DFT results

Formula; Space group; Method; Remark; Result
Mg2NF (101)/OsAs2 (010) heterointerface, fit 2; -; r2SCAN+rVV10 with HSE06 band edges; -; "ΔEv (film relative to the substrate) -0.784 eV; ΔEc (film relative to the substrate) 1.63 eV"
Al0.625Ga0.375As/Ge interface, strained to Ge (110); -; HSE06 with spin–orbit coupling; this method failed a lab check: barrier for electrons; ΔEc (second layer relative to the first layer) -0.239 eV
MoTe2/SnS2 van der Waals heterostructure; -; HSE06 with r2SCAN's spin-orbit shift; unreliable, as it has next to no gap; "computed bandgap of the bottom layer 2.46 eV; computed bandgap of the top layer 1.37 eV"
NbSi2 on BAs (110); -; r2SCAN; -; interface energy 1.73 J/m²
LiC (011)/Rb2HgO2 (001) heterointerface; -; r2SCAN+rVV10 with HSE06 band edges; -; "ΔEv (film relative to the substrate) -0.418 eV; ΔEc (film relative to the substrate) 0.832 eV"
CrSb (10-10)/WS2 (0001); -; r2SCAN+rVV10 with HSE06 band edges; this method failed a lab check: a barrier's change between two metals on one substrate; "n-type barrier height 0.937 eV; p-type barrier height 0.567 eV"
BaAs2P; C2/m; r2SCAN; -; average volume per atom 26.9 Å^3/atom
P42/mnm MoO2(100) on I4/mmm Sr4P2O(001), fit 4; -; r2SCAN+rVV10 with HSE06 band edges; this method failed a lab check: a barrier's change between two metals on one substrate; "n-type barrier height 1.63 eV; p-type barrier height 0.274 eV"
P-4m2 AlInP2(001) [zincblende (100)] on Fm-3m Ar(100); -; r2SCAN+rVV10; -; "ideal work of separation (W_sep) 0.112 J/m²; shortest interatomic distance across the interface 3.59 angstrom; interface dipole (ID) 0.203 eV"
IrSi (011)/Dy2O3 (110) junction; -; r2SCAN+rVV10; -; "shortest interatomic distance across the interface 1.72 angstrom; interface dipole (ID) 2.62 eV"
AcH2 (111)/GaAs (111)B junction, fit 2; -; r2SCAN+rVV10; -; "shortest interatomic distance across the interface 3.17 angstrom; interface dipole (ID) -2.97 eV"
AgLaOS (001)/LaSeF (10-14) junction, fit 3; -; r2SCAN+rVV10; -; "ideal work of separation (W_sep) 1.05 J/m²; shortest interatomic distance across the interface 2.25 angstrom; interface dipole (ID) -0.457 eV"
NbWNi6; P4/mmm; r2SCAN; -; total magnetic moment per atom 0.00 Bohr magnetons per atom
Li (110) on a Mo2C (101) substrate; -; r2SCAN+rVV10; -; "separation work 2.41 J/m²; work of adhesion Wad (at most 2γ_metal) 1.10 J/m²; wetting angle θ 0 deg; interlayer distance at the interface 1.59 angstrom"
P43212 Y2Ge2O7(100) on I41/amd HfSiO4(100); -; r2SCAN+rVV10 with HSE06 band edges; -; "ΔEv (film relative to the substrate) -0.312 eV; ΔEc (film relative to the substrate) -1.77 eV"
Al (100)/IrP3 (100) junction; -; r2SCAN+rVV10; this method failed a lab check: work of separation; ideal work of separation (W_sep) 2.04 J/m²
Sn (101)/Ag (111) junction; -; r2SCAN+rVV10; -; "ideal work of separation (W_sep) 1.54 J/m²; shortest interatomic distance across the interface 2.72 angstrom; CPD -0.267 eV"
hexagonal MoTe2 (0001)/rhombohedral InSe (0001) heterointerface; -; r2SCAN+rVV10 with HSE06 band edges; -; "ΔEv (film relative to the substrate) 0.524 eV; ΔEc (film relative to the substrate) 0.609 eV"
amorphous Al0.5Si0.5O0.7N0.7/GaN insulator-semiconductor interface; -; r2SCAN with hybrid band edges; "a learned potential made the glass; this method failed a lab check: barrier for electrons"; electron barrier height 2.63 eV
K3As (0001)/WSe2 (0001) junction; -; r2SCAN+rVV10; -; "ideal work of separation (W_sep) 0.358 J/m²; shortest interatomic distance across the interface 3.36 angstrom; interface dipole (ID) -1.82 eV"
F-43m AlAs(110) on P63mc InN(11-20); -; r2SCAN+rVV10; -; "ideal work of separation (W_sep) 1.49 J/m²; shortest interatomic distance across the interface 1.85 angstrom; interface dipole (ID) 0.617 eV"
B19 IrW; -; r2SCAN; -; total magnetic moment per atom 0.00 Bohr magnetons per atom
La3GaSe2; Immm; r2SCAN+rVV10; -; bulk modulus 65 GPa
WSe2/In2Se3-tet van der Waals heterostructure; -; r2SCAN+rVV10 with HSE06 band edges; this method failed a lab check: barrier for holes; ΔEv (bottom layer relative to the top layer) -0.233 eV
Y3InO6; Ia-3; r2SCAN; -; "modulus of rigidity 60 GPa; elastic modulus (E) 159 GPa"
In0.5625Ga0.4375As/In0.375Al0.625As0.875P0.125 on In0.625Al0.375As(001); -; HSE06 with spin–orbit coupling; -; "ΔEc (second layer relative to the first layer) 0.755 eV; ΔEv (first layer relative to the second layer) 0.288 eV; computed bandgap of the first layer 0.540 eV; computed bandgap of the second layer 1.58 eV"
Rb2ZnCl4 (001)/hexagonal MoTe2 (0001) junction; -; r2SCAN+rVV10; -; "ideal work of separation (W_sep) 0.224 J/m²; shortest interatomic distance across the interface 3.57 angstrom; interface dipole (ID) -0.216 eV"
Ti (10-10)/TaC (100) junction; -; r2SCAN+rVV10; -; "ideal work of separation (W_sep) 3.67 J/m²; shortest interatomic distance across the interface 2.09 angstrom; CPD 0.302 eV"
hexagonal GaN (0001)A/ε-GaSe (0001) junction; -; r2SCAN+rVV10; -; "ideal work of separation (W_sep) 0.424 J/m²; shortest interatomic distance across the interface 1.83 angstrom; interface dipole (ID) -0.256 eV"
ZrSiS (001)/TlF3 (010); -; r2SCAN+rVV10 with HSE06 band edges; this method failed a lab check: a barrier's change between two metals on one substrate; "n-type barrier height -0.794 eV; p-type barrier height 4.03 eV"
Mo0.25W0.75Se2/ZrSe2 van der Waals heterostructure; -; r2SCAN+rVV10 with HSE06 band edges; this method failed a lab check: barrier for holes; ΔEv (bottom layer relative to the top layer) -0.595 eV
In0.0625Al0.75Ga0.1875N/In0.0625Al0.9375N interface, strained to AlN (0001); -; HSE06 with spin–orbit coupling; -; "ΔEc (second layer relative to the first layer) 0.287 eV; computed bandgap of the first layer 4.45 eV; computed bandgap of the second layer 4.97 eV"